[DFT-r2SCAN] SrLa3Ru in No. 221: average Bader charge of Sr = 0.86 e, average Bader charge of La = 0.39 e, average Bader charge of Ru = -2.04 e
[DFT-r2SCAN] NpCo2 in No. 160: average Bader charge of Np = 0.88 e, average Bader charge of Co = -0.44 e
[DFT-r2SCAN] CeCu4Al8 in No. 139: average Bader charge of Ce = 1.14 e, average Bader charge of Cu = -1.34 e, average Bader charge of Al = 0.53 e
[DFT-r2SCAN] Y4SbS2 in No. 63: average Bader charge of Y = 1.44 e, average Bader charge of Sb = -2.06 e, average Bader charge of S = -1.84 e
[DFT-r2SCAN] Mn2TaSe4 in No. 2: average Bader charge of Mn = 1.16 e, average Bader charge of Ta = 1.68 e, average Bader charge of Se = -1.00 e
[DFT-r2SCAN] Sc2IrGe in P21/m: average Bader charge of Sc = 1.58 e, average Bader charge of Ir = -2.06 e, average Bader charge of Ge = -1.09 e
[r2SCAN+rVV10] Y2ZnTe4 in No. 62: average Bader charge of Y = 1.88 e, average Bader charge of Zn = 0.60 e, average Bader charge of Te = -1.09 e
[DFT-r2SCAN] La6PtZn5 in No. 65: average Bader charge of La = 1.22 e, average Bader charge of Pt = -1.96 e, average Bader charge of Zn = -1.07 e
[DFT-r2SCAN] V12IrGa3 in No. 47: average Bader charge of V = 0.49 e, average Bader charge of Ir = -2.42 e, average Bader charge of Ga = -1.16 e
[r2SCAN+U] Ag2Co2F7 in I41/amd: average Bader charge of Ag = 0.94 e, average Bader charge of Co = 1.70 e, average Bader charge of F = -0.75 e
[r2SCAN+U] SrCaV(PO4)2 in P-1: average Bader charge of Sr = 1.71 e, average Bader charge of Ca = 1.62 e, average Bader charge of V = 1.56 e, average Bader charge of P = 3.86 e, average Bader charge of O = -1.58 e
[DFT-r2SCAN] CaPt4P6 in C2/c: average Bader charge of Ca = 1.47 e, average Bader charge of Pt = -0.40 e, average Bader charge of P = 0.02 e
[DFT-r2SCAN] WPt5 in No. 189: average Bader charge of W = 1.44 e, average Bader charge of Pt = -0.29 e
[DFT-r2SCAN] NiRh6Pt5 in Immm: average Bader charge of Ni = 0.40 e, average Bader charge of Rh = 0.13 e, average Bader charge of Pt = -0.24 e
[DFT-r2SCAN] BaRhSi3 in No. 107: average Bader charge of Ba = 1.19 e, average Bader charge of Rh = -1.12 e, average Bader charge of Si = -0.02 e
[DFT-r2SCAN] LiBa2AlGe2 in Ibam: average Bader charge of Li = 0.85 e, average Bader charge of Ba = 1.14 e, average Bader charge of Al = 1.30 e, average Bader charge of Ge = -2.22 e
[DFT-r2SCAN] Cr5Te4Se4 in No. 12: average Bader charge of Cr = 1.10 e, average Bader charge of Te = -0.56 e, average Bader charge of Se = -0.82 e
[DFT-r2SCAN] Mg3MnS4 in P-43m: average Bader charge of Mg = 1.68 e, average Bader charge of Mn = 1.23 e, average Bader charge of S = -1.57 e
[DFT-r2SCAN] SnBiP2 in No. 166: average Bader charge of Sn = 0.94 e, average Bader charge of Bi = 0.82 e, average Bader charge of P = -0.88 e
[r2SCAN+rVV10] BeGaI3 in No. 40: average Bader charge of Be = 1.61 e, average Bader charge of Ga = 0.57 e, average Bader charge of I = -0.73 e
[DFT-r2SCAN] L12 ScIn3: average Bader charge of Sc = 1.37 e, average Bader charge of In = -0.46 e
[DFT-r2SCAN] Zr3MnNi8 in R3m: average Bader charge of Zr = 1.51 e, average Bader charge of Mn = 0.46 e, average Bader charge of Ni = -0.62 e
[r2SCAN+rVV10] La6GeSb2Te3 in C2/m: average Bader charge of La = 1.56 e, average Bader charge of Ge = -1.94 e, average Bader charge of Sb = -1.68 e, average Bader charge of Te = -1.36 e
[DFT-r2SCAN] Y3Pd2Zn9 in No. 71: average Bader charge of Y = 1.67 e, average Bader charge of Pd = -0.91 e, average Bader charge of Zn = -0.35 e
[DFT-r2SCAN] Rh5GaSn2 in Pbam: average Bader charge of Rh = -0.47 e, average Bader charge of Ga = 0.62 e, average Bader charge of Sn = 0.87 e
[r2SCAN+rVV10] C19H16N2OS in No. 1: average Bader charge of C = 0.10 e, average Bader charge of H = 0.12 e, average Bader charge of O = -1.16 e, average Bader charge of N = -1.30 e, average Bader charge of S = -0.02 e
[DFT-r2SCAN] Mg2AuGa2 in No. 12: average Bader charge of Mg = 1.57 e, average Bader charge of Au = -1.88 e, average Bader charge of Ga = -0.63 e
[DFT-r2SCAN] V4WIr5 in No. 123: average Bader charge of V = 1.20 e, average Bader charge of W = 0.92 e, average Bader charge of Ir = -1.14 e
[DFT-r2SCAN] VCoRhZn in No. 99: average Bader charge of V = 1.12 e, average Bader charge of Co = -0.46 e, average Bader charge of Rh = -0.86 e, average Bader charge of Zn = 0.20 e
[DFT-r2SCAN] CsOs(PO4)2 in No. 147: average Bader charge of Cs = 0.92 e, average Bader charge of Os = 2.54 e, average Bader charge of P = 3.87 e, average Bader charge of O = -1.40 e
[r2SCAN+rVV10] RbPaSe2Cl in No. 11: average Bader charge of Rb = 0.84 e, average Bader charge of Pa = 2.18 e, average Bader charge of Se = -1.15 e, average Bader charge of Cl = -0.72 e
[DFT-r2SCAN] Hf3RuCu2 in No. 123: average Bader charge of Hf = 1.40 e, average Bader charge of Ru = -1.70 e, average Bader charge of Cu = -1.26 e